DFT results

r2SCAN gives Ti<sub>5</sub>CoNi<sub>4</sub> in P4/mmm, #123 a resistivity times mean free path along worst axis of 22.0 ×10⁻¹⁶ Ω m² and a spin polarisation of current of -18 %.

r2SCAN predicts that MgPdAg<sub>2</sub> in P4/mmm, #123 has a resistivity times mean free path along worst axis of 18.8 ×10⁻¹⁶ Ω m².

r2SCAN gives Sr<sub>2</sub>Ca<sub>3</sub>Ge<sub>4</sub> in P2<sub>1</sub>/c, #14 a resistivity times mean free path along worst axis of 68.2 ×10⁻¹⁶ Ω m² and a spin polarisation of current of 1 %.

r2SCAN+rVV10 predicts that Y<sub>6</sub>ZnTe<sub>3</sub>S<sub>2</sub> in C2/m, #12 has a resistivity times mean free path along worst axis of 53.9 ×10⁻¹⁶ Ω m².

r2SCAN gives Hf<sub>2</sub>TiIn<sub>3</sub> in Cmmm, #65 a resistivity times mean free path along worst axis of 33.5 ×10⁻¹⁶ Ω m².

r2SCAN predicts that CaIr4B4 in P42/nmc has a resistivity times mean free path along worst axis of 21.7 ×10⁻¹⁶ Ω m².

r2SCAN predicts that Ca<sub>2</sub>CuZn<sub>6</sub> in P-3m1, #164 has a resistivity times mean free path along worst axis of 13.5 ×10⁻¹⁶ Ω m².

r2SCAN gives Mg<sub>4</sub>Pt<sub>15</sub>Sn in P4/mmm, #123 a resistivity times mean free path along worst axis of 18.8 ×10⁻¹⁶ Ω m².